Calculated properties

[optB86b-vdW on r²SCAN geometries] vanadium mononitride (VN) (P-6m2, No. 187), potassium diffusing by the vacancy mechanism, replacing vanadium, with a vanadium-site vacancy as its partner (remark: the same calculation in r2SCAN missed its lab check; a structure wasn't relaxed in its final electronic state): activation energy of diffusion at a fixed vacancy concentration = 1.78 eV
[r²SCAN+rVV10] bare Ta(110) slab, surface Ta atom (bonded to 10 Ta, and to Si of the adsorbate; level with the adsorbate-free surface's top heavy atom) beside the adsorbed product of the step SiH4 → SiH3* + H*, at a coverage of 0.81/nm² (remark: the product may have lower forms): min. Ta-Ta bond distance = 2.78 Å, largest bond length d(Ta–Ta) = 3.41 Å, tantalum–silicon bond distance to the adsorbate = 2.63 Å